- complex of a Ga vacancy and 2 added H near the a-SiO2/a-InGaZnO4 interface, 2.6 Å into the a-InGaZnO4 from interface 1: DFT-HSE06 (remark: one site in one model; this method missed its lab check) isotropic O-17 hyperfine coupling constant of the atom with the largest spin density, charge state 0 -41.7 MHz